Relaxed structures from a DFT study of interstitial H in amorphous In-Si-Zn oxide (In:Si:Zn = 3:1:2)

They can include metastable forms and reference structures, such as a clean host or a free molecule. Learned potentials proposed many of the starting structures, and made any amorphous part.

A periodic cell (HIn30O85Si10Zn20, charge -1), relaxed in HSE06:
146
Lattice="12.1843 0 0 0 12.1843 0 0 0 12.1843" pbc="T T T"
In 10.013 4.993 0.05
Zn 9.839 10.843 0.291
In 6.305 3.725 0.399
Zn 3.492 2.25 0.742
O 10.557 6.929 0.696
In 3.545 8.16 0.747
In 3.577 11.408 0.758
O 5.748 11.369 0.818
O 0.651 2.556 1.007
O 1.468 8.155 0.985
Zn 6.557 9.481 0.966
O 3.566 4.126 1.148
O 1.425 10.943 1.106
O 7.397 7.453 1.285
O 8.415 10.023 1.343
O 10.682 0.083 1.505
In 0.544 0.564 1.528
O 5.377 2.214 1.624
Zn 9.202 8.168 1.634
O 8.495 1.516 1.697
O 2.747 0.883 2.002
O 9.507 4.538 2.126
Si 3.12 5.275 2.122
O 3.97 6.675 2.055
O 3.666 9.77 2.149
Zn 6.444 0.72 2.216
O 1.536 5.559 2.16
In -0.001 7.368 2.173
O 6.636 4.515 2.334
In 0.254 3.918 2.433
Si 9.804 0.955 2.57
O 10.748 8.883 2.586
H 6.076 9.084 2.715
Zn 8.213 3.264 2.815
Zn 7.101 6.362 2.809
In 1.828 10.216 3.117
Zn 8.106 10.714 3.075
O 10.686 2.175 3.187
O 11.485 5.669 3.26
Si 9.899 5.371 3.481
In 5.28 3.328 3.555
O 3.596 4.864 3.651
O 8.947 6.655 3.708
O 6.494 11.655 3.69
O 0.694 11.964 3.651
O 9.231 0.037 3.777
O 7.052 2.253 3.913
O 0.839 8.58 3.865
In 5.034 10.092 3.878
In 2.51 0.962 4.121
Zn 4.133 6.808 4.112
O 0.931 2.983 4.154
O 6.027 6.558 4.416
In 10.686 9.509 4.486
O 3.302 11.156 4.463
O 8.537 9.556 4.587
O 3.776 2.439 4.758
O 9.737 4.423 4.766
O 3.681 8.419 5.043
In 7.659 0.754 5.24
In 11.022 2.889 5.231
In 2.328 4.066 5.218
O 5.503 4.231 5.552
In 1.672 7.972 5.614
O 6.096 9.377 5.609
Zn 0.08 12.048 5.614
O 10.813 7.849 5.718
Si 6.128 5.705 5.785
Zn 9.001 6.849 5.796
O 2.511 6.043 5.868
Si 7.657 9.688 5.941
O 10.954 10.764 6.039
O 1.862 0.674 6.15
O 8.993 2.103 6.243
O 5.887 0.995 6.322
O 7.657 5.548 6.272
Zn 2.785 11.176 6.482
O 11.534 1.415 6.576
O 7.662 11.171 6.609
O 0.137 3.993 6.66
O 1.505 9.723 6.743
In 4.839 2.659 6.903
Zn 8.139 3.739 6.853
O 5.249 6.467 6.939
O 8.252 8.495 6.896
In 4.686 8.564 6.957
O 2.871 3.502 7.223
O 0.606 7.195 7.339
Si 11.189 7.548 7.258
In 1.117 2.212 7.52
O 10.228 6.31 7.569
O 4.177 10.575 7.648
In 5.806 11.806 7.845
In 2.6 5.727 7.902
Zn 10.498 10.588 7.909
In 10.114 1.714 8.133
O 6.475 3.625 8.06
O 9.38 3.735 8.442
In 11.312 4.725 8.434
O 11.095 8.724 8.412
Zn 5.849 5.424 8.564
O 3.127 7.954 8.559
In 1.194 8.896 8.619
O 5.906 8.911 8.684
O 4.921 1.437 8.761
O 8.337 0.958 8.945
In 7.892 8.467 8.939
O 11.321 12.141 8.884
O 1.73 0.833 9.038
O 8.873 10.461 9.037
O 11.881 2.769 9.147
O 4.059 5.2 9.244
O 1.082 5.306 9.272
Zn 6.71 2.242 9.359
O 7.224 6.402 9.409
Zn 8.579 5.021 9.658
Si 8.228 11.735 9.791
Si 0.519 12.154 9.762
Zn 3.367 1.564 9.906
O 1.014 10.575 9.87
O 6.589 11.524 9.863
In 4.396 9.007 9.991
O 10.318 5.794 10.217
O 0.604 7.54 10.545
Si 3.759 4.8 10.814
Si 1.086 5.96 10.78
O 3.148 3.306 10.855
In 10.549 7.799 10.865
O 8.496 8.203 10.87
O 0.335 0.624 11.242
In 0.005 2.771 11.212
O 6.893 2.11 11.299
O 2.669 5.985 11.281
O 8.848 12.035 11.254
O 3.129 9.702 11.44
Zn 5.878 0.387 11.455
O 5.225 5.103 11.467
In 6.952 6.786 11.534
O 3.915 0.743 11.581
O 11.059 9.638 11.637
O 10.2 2.995 11.723
O 0.226 4.945 11.709
O 7.944 4.891 11.681
O 5.374 8.258 11.752
In 0.902 9.603 11.793
Zn 8.815 1.713 11.885
